| formula | symmetry | theory | electronic permittivity | lowest optical vibration at Γ [cm⁻¹] | highest vibration at Γ, with the longitudinal shift [cm⁻¹] |
|---|---|---|---|---|---|
| PbGe2O6 | P-31m | r2SCAN | 5.59 | 141 | 703 |